According to HISS, Mg<sub>3</sub>Cd<sub>3</sub>S<sub>4</sub>Te<sub>2</sub> in #156 (cell parameters taken from Mg<sub>3</sub>Zn<sub>3</sub>S<sub>4</sub>Te<sub>2</sub>) has a calculated energy gap of 1.78 eV. According to vdW-DF-C09, Ti<sub>2</sub>Pt<sub>2</sub>GeSi in #115 has a calculated energy gap of 0.89 eV.